Simulation summary

compound, system, theory, remark, result
clean Co(0001) surface, "reaction MoCl5 → MoCl4* + Cl* at a full inhibitor layer of ethanol (bound by EtOH → C2H5O* + ½ H2; 5.4 per nm²), 1.47 nm² supercell, gas pressure 10 Pa", transition-state theory on r2SCAN+rVV10, "not checked against measurements; a product has no bond to the surface, and might desorb; from a constrained structure, not a true saddle; the adsorbed precursor is ionized, so this holds only at about one per cell; the product can fall back, so it assumes a further step that takes 1 s; the top may be a constrained point on the way into the layer; with estimated vibrations", "log₁₀ of the net reaction rate per surface site (s⁻¹) at 250 °C, side reactions ignored 1.5; log₁₀ of the net reaction rate per surface site (s⁻¹) at 400 °C, side reactions ignored 0.8; log₁₀ of the net reaction rate per surface site (s⁻¹) at 550 °C, side reactions ignored -1.5"
clean Ru(0001) surface, "reaction C11H19O2* + H2 → Hthd + H* at a full inhibitor layer of 2,2,6,6-tetramethyl-3,5-heptanedione (enol) (bound by Hthd → C11H19O2* + ½ H2; 1.9 per nm²), 1.57 nm² supercell, gas pressure 10 Pa", transition-state theory on r2SCAN+rVV10, this method missed its lab check on layers' densities and losses; a barrierless path may exist, "Arrhenius activation energy E_a with the adsorbed state as initial state, T = 250 °C 0.42 eV; log10 of the prefactor of the reaction from the adsorbed state in s⁻¹ at 250 °C 11.7; decadic logarithm of the rate coefficient in s⁻¹ for reaction out of the adsorbed state at 250 °C 7.7; lg(k_rev/s⁻¹), T = 250 °C 6.4; log10 of the reaction probability per impingement at T = 250 °C -4.0"
bare Cu(111), "H2O adsorbed on a full inhibitor layer of 1,3-dimethylimidazol-2-ylidene (bound by IMe → C5H7N2* + ½ H2; 3.4 per nm²), 1.48 nm² cell", r2SCAN+rVV10, this method missed its lab check on layers' densities and losses, molecular adsorption energy (negative if bound) -0.48 eV
amorphous HfO2 with 6.7 OH per 100 Å² of surface, "reaction Hf(NMe2)4 → HfC8H24N4(H)* (in which the surface's O-H bond parts, with what it took from the surface in brackets; Hf(NMe2)4 = tetrakis(dimethylamido)hafnium) at a full inhibitor layer of benzotriazole (bound by benzotriazole + OH* → C6H4N3* + H2O; 4.2 per nm²), 1.19 nm² supercell, gas pressure 10 Pa", transition-state theory on ωB97M-V//r2SCAN+rVV10, "not checked against measurements; a product has no bond to the surface, and might desorb; includes a rearrangement of the surface; one patch of a glass that a learned potential made; other bonds change too; the inhibitors move aside, over an unknown barrier; with estimated vibrations", "lg(k_rev/s⁻¹), T = 250 °C -6.4"
clean W(110) surface, "reaction Hf(NMe2)4 → Hf(NMe2)3* + NMe2* (Hf(NMe2)4 = tetrakis(dimethylamido)hafnium) at a full inhibitor layer of butyltrihydroxysilane (bound by Si(nBu)(OH)3 → SiC4H11O3* + ½ H2; 5.4 per nm²), less one molecule per cell,, 1.48 nm² supercell, gas pressure 10 Pa", transition-state theory on r2SCAN+rVV10, "not checked against measurements; from a constrained structure, not a true saddle; the inhibitors move aside, over an unknown barrier; the reference layer relaxed to a lower form; with estimated vibrations", log10 of the prefactor of the reaction from the adsorbed state in s⁻¹ at 250 °C 8.2; decadic logarithm of the rate coefficient in s⁻¹ for reaction out of the adsorbed state at 250 °C -40.8
amorphous SiO2 with 4.1 OH per 100 Å² of surface, "reaction O-H* + CoCp(CO)2 → O-Co(CO)2* + CpH (CoCp(CO)2 = dicarbonyl(cyclopentadienyl)cobalt) at a full inhibitor layer of bis(dimethylamino)dimethylsilane (bound by SiMe2(NMe2)2 + H* → SiC4H12N* + C2H7N; 2.1 per nm²), less one molecule per cell,, 1.45 nm² supercell, gas pressure 10 Pa", transition-state theory on r2SCAN+rVV10, not checked against measurements; one patch of a glass that a learned potential made; the reference layer relaxed to a lower form; the slab has a lower form; with estimated vibrations, log10 of the prefactor of the reaction from the adsorbed state in s⁻¹ at 250 °C 12.8; decadic logarithm of the rate coefficient in s⁻¹ for reaction out of the adsorbed state at 250 °C -7.0
"Co native oxide surface model: wurtzite CoO(0001), 5.7 OH/nm², all bridging", "reaction O-H* + Ru(tmm)(CO)3 → O-Ru(CO)3(tmm·H)* (Ru(tmm)(CO)3 = tricarbonyl(trimethylenemethane)ruthenium) at a full inhibitor layer of (dimethylamino)trimethylsilane (bound by SiMe3(NMe2) + H* → SiC3H9* + C2H7N; 2.8 per nm²), 1.40 nm² supercell, gas pressure 10 Pa", transition-state theory on optB88-vdW//r2SCAN+rVV10, "not checked against measurements; from a constrained structure, not a true saddle; this method nearly closes the oxide's gap; with estimated vibrations", decadic logarithm of the rate coefficient in s⁻¹ for reaction out of the adsorbed state at 250 °C -33.1
"Mo(110), with half a layer of O in threefold hollows (2×1)", "reaction C4H9S* → C4H9* + S* at a full inhibitor layer of butanethiol (bound by BuSH → C4H9S* + ½ H2; 5.0 per nm²), 1.82 nm² cell", transition-state theory on r2SCAN+rVV10, this method missed its lab check on layers' densities and losses; with estimated vibrations, log10 of the forward Arrhenius prefactor in s⁻¹ at 250 °C 13.1; log10 of the forward rate constant in s⁻¹ at 250 °C 3.6
bare TiN(100), "reaction [C3H5O]* + Ru(tmm)(CO)3 → [C3H5O]Ru(tmm)(CO)2* + CO (Ru(tmm)(CO)3 = tricarbonyl(trimethylenemethane)ruthenium) at a full inhibitor layer of acetone (bound by acetone → C3H5O* + ½ H2; 3.4 per nm²), 1.78 nm² cell, gas at 10 Pa", transition-state theory on rev-vdW-DF2//r2SCAN+rVV10, "not checked against measurements; a higher saddle may lie on the way; from a constrained structure, not a true saddle; its electronic state is in doubt; the constraint may raise the top; the true top may be higher; with estimated vibrations", "log₁₀ of the net reaction rate per surface site (s⁻¹) at 150 °C, side reactions ignored -31.7; log₁₀ of the net reaction rate per surface site (s⁻¹) at 250 °C, side reactions ignored -26.1; log₁₀ of the net reaction rate per surface site (s⁻¹) at 350 °C, side reactions ignored -22.3"
"amorphous WO3 with 4.1 OH per nm² (a model of tungsten's native oxide), carrying the product of O-H* + Ru(acac)3 → O-Ru(acac)2* + Hacac", "reaction Ru(acac)2* + H2 → RuH(acac)* + Hacac, 1.46 nm² cell, gas at 10 Pa", transition-state theory on rev-vdW-DF2//r2SCAN+rVV10, "not checked against measurements; an approximate top, which may be no true saddle; an unconfirmed saddle; one patch of a glass that a learned potential made; the precursor's own reaction is doubtful; with estimated vibrations", "Arrhenius activation energy E_a with the adsorbed state as initial state, T = 250 °C 1.48 eV; decadic logarithm of the rate coefficient in s⁻¹ for reaction out of the adsorbed state at 250 °C -2.8; lg(k_rev/s⁻¹), T = 250 °C 8.4; log10 of the reaction probability per impingement at T = 250 °C -16.2"
amorphous Si3N4 with 4.3 NH2 and 4.3 NH per 100 Å² of surface, "reaction [C2H4S2]H* + Ru(EtCp)2 → [C2H4S2]Ru(EtCp)* + EtCpH (Ru(EtCp)2 = bis(ethylcyclopentadienyl)ruthenium) at a full inhibitor layer of 1,2-ethanedithiol (bound by ethanedithiol + NH2* → C2H5S2* + NH3; 3.4 per nm²), less one molecule per cell,, 1.16 nm² supercell", HSE06-D3(BJ)//r2SCAN+rVV10, not checked against measurements; its edge-sharing tetrahedra may be unusually reactive; one patch of a glass that a learned potential made; the reference layer relaxed to a lower form; the slab has a lower form, reaction energy from the separated reactants to the adsorbed products -0.19 eV; ΔE_rxn (separated reactants → separated products) 1.79 eV
a-MoO3 surface (4.1 OH nm⁻²) representing the native oxide of molybdenum, "(1-ethyl-1,4-cyclohexadiene)(ethylbenzene)ruthenium adsorbed, 1.46 nm² supercell", transition-state theory on HSE06-D3(BJ)//r2SCAN+rVV10, not checked against measurements; one patch of a glass that a learned potential made, Arrhenius E_des for intact molecular desorption at 250 °C 1.99 eV; log10 of the rate coefficient for molecular desorption in s⁻¹ at 150 °C -4.8; log10 of the rate coefficient for molecular desorption in s⁻¹ at 250 °C -0.3; log10 of the rate coefficient for molecular desorption in s⁻¹ at 350 °C 2.8; log10 of the rate coefficient for molecular desorption in s⁻¹ at 450 °C 5.0